Computed values

## wurtzite ZnS [P63mc], -1% biaxial strain in the (0001) plane
Stillinger-Weber (force field) results
energy difference ΔE with respect to the unstrained lattice: 1.373 meV per atom
avg. in-plane stress (+ = tension): -1.201 GPa

## CrZrCN [R3m], ε<sub>biax</sub> = -1.5% in the (0001) plane
r2SCAN+rVV10 results
remark: not the ground state; doubtful
energy difference ΔE with respect to the unstrained lattice: 8.850 meV per atom
avg. in-plane stress (+ = tension): -8.508 GPa

## In<sub>3</sub>GaN<sub>4</sub> [P3m1], -1.6% strain applied along the [0001] axis
DFT (PBE) results
energy difference ΔE with respect to the unstrained lattice: 2.477 meV per atom
uniaxial stress (+ tensile, − compressive): -3.174 GPa

## TiSe<sub>2</sub>, ultrathin sheet, biaxial in-plane strain ε = +1%
GFN1-xTB (tight binding) results
energy difference ΔE with respect to the unstrained lattice: 0.785 meV per atom
mean in-plane 2D stress (positive = tensile): 0.394 N/m

## Zr<sub>2</sub>TiPtSi<sub>4</sub> [Pm], ε<sub>biax</sub> = +1% in the (001) plane
PET-MAD-S 1.6 (machine-learned potential) results
energy difference ΔE with respect to the unstrained lattice: 1.699 meV per atom
avg. in-plane stress (+ = tension): 1.611 GPa

## VFeP<sub>2</sub>S<sub>6</sub> [C2], +2% biaxial strain parallel to (001), zero out-of-plane strain
HSE06 hybrid DFT results
remark: doubtful: it includes the strain energy of another functional's geometry
energy difference ΔE with respect to the unstrained lattice: 4.629 meV per atom

## Au2PdIn [P4/mmm], -1% biaxial strain in the (001) plane
DFT-LDA results
remark: doubtful
energy difference ΔE with respect to the unstrained lattice: 1.438 meV per atom

## Hg<sub>2</sub>Cd<sub>2</sub>S<sub>3</sub>Se [P3m1], ε<sub>biax</sub> = -1% in the (11-20) plane
DFT (PBEsol) results
energy difference ΔE with respect to the unstrained lattice: 1.239 meV per atom
avg. in-plane stress (+ = tension): -0.711 GPa

## Y<sub>3</sub>Sc<sub>2</sub>AlN<sub>6</sub> [P3m1], ε<sub>biax</sub> = -3% in the (0001) plane
DFT (PBE) results
remark: doubtful
energy difference ΔE with respect to the unstrained lattice: 30.63 meV per atom

## Sn<sub>3</sub>Ge<sub>7</sub> [R3m], ε<sub>biax</sub> = +1.5% in the (0001) plane
GFN1-xTB (tight binding) results
energy difference ΔE with respect to the unstrained lattice: 3.620 meV per atom
avg. in-plane stress (+ = tension): 1.413 GPa

## cubic perovskite CsCdF3 [Pm-3m], +3% biaxial strain in the (111) plane
DFT (PBEsol) results
energy difference ΔE with respect to the unstrained lattice: 7.896 meV per atom
avg. in-plane stress (+ = tension): 2.543 GPa

## anatase HfO<sub>2</sub> [I4<sub>1</sub>/amd], ε<sub>biax</sub> = -1% in the (001) plane
PET-OMAD-S (machine-learned potential) results
energy difference ΔE with respect to the unstrained lattice: 2.343 meV per atom
avg. in-plane stress (+ = tension): -2.713 GPa